BrI₂NbO (space group C2) | BEEF-vdW (remark: doubtful: it includes the strain energy of another functional's geometry) | formation energy from the elements -1.36 eV atom⁻¹
Mo₃TaTi (space group Fmm2) | GGA-PBEsol | formation energy from the elements -0.08 eV atom⁻¹
NbO₁₄TaY₆ (space group C2) | OFR2 | formation energy from the elements -3.52 eV atom⁻¹
FeNb₃Zr₂ (space group R3̄m) | HSE | formation energy from the elements 0.14 eV atom⁻¹
Ba4Pd2TeS (space group Imma) | HSE | formation energy from the elements -1.29 eV atom⁻¹
Au₆La₅Sr (space group Cmmm) | GGA-PBEsol | formation energy from the elements -0.73 eV atom⁻¹
CoHf₂N₂ (space group I4/mmm) | r²SCAN | formation energy from the elements -1.52 eV atom⁻¹
Sc8C2TeSeS2 (space group C2/m) | GGA-PBEsol | formation energy from the elements -1.12 eV atom⁻¹
Cd₂Hg₂S₅Zn (space group I4̄m2) | LDA | formation energy from the elements -0.59 eV atom⁻¹
InIr₂Ti (space group P4/mmm) | MACE-MPA-0 (machine-learned potential) | formation energy from the elements -0.55 eV atom⁻¹
CGa₂Mo₂ (space group P6₃/mmc) | r²SCAN+SOC | formation energy from the elements -0.17 eV atom⁻¹
BaO₈Sr₂V₂ (space group R3m) | r²SCAN | formation energy from the elements -3.15 eV atom⁻¹